When a short-circuited W(110)/Hf0.5Zr0.5O2(001)/W(110) capacitor with a polar Pca2_1 film (film: 10 cation layers, ordered alloy, single domain, electrodes: BCC W strained to film, interfaces: abrupt, polarization reference: cubic fluorite) is calculated with LDA on r²SCAN+rVV10 geometries (remark: the same calculation in r2SCAN+rVV10 missed its lab check; includes any change in the interface's bonding), the Φn(P away from electrode) − Φn(P toward electrode) is -0.32 eV.